Simulation summary

## rhombohedral AgNbO3 [R3c]
LAK results
formation energy: -2.2 eV/atom

## tetragonal Sc3Pd7Au2 [P4/mmm]
r2SCAN+rVV10 results
formation energy: -0.9 eV/atom

## rhombohedral CdInPSe [R3m]
r2SCAN meta-GGA results
formation energy: -0.6 eV/atom

## tetragonal Al4GeSiTe2 [I-4]
r2SCAN+rVV10 results
formation energy: -0.2 eV/atom

## monoclinic Cu3TiTa3O11 [C2]
r2SCAN+U results
formation energy: -2.5 eV/atom

## BeO [Fm-3m]
HSE06 hybrid DFT results
formation energy: -2.4 eV/atom
measured: BeO (P63mc): formation enthalpy = -608 kJ/mol, or -3.15 eV/atom (298 K)

## tetragonal Ti2V2W2Zn [I4/mmm]
r2SCAN meta-GGA results
formation energy: -0.1 eV/atom

## ZrNb2C3 [P-3m1]
r2SCAN meta-GGA results
formation energy: -0.8 eV/atom

## LiSiC [P-3m1]
HSE06 hybrid DFT results
formation energy: -0.1 eV/atom

## orthorhombic CdGeAsP [I212121]
HSE06 hybrid DFT results
formation energy: -0.1 eV/atom

## rhombohedral BaGaSiH [R3m]
HSE06+D3 results
formation energy: -0.4 eV/atom

## SbSeS5 [P1]
r2SCAN+rVV10 results
formation energy: 0.0 eV/atom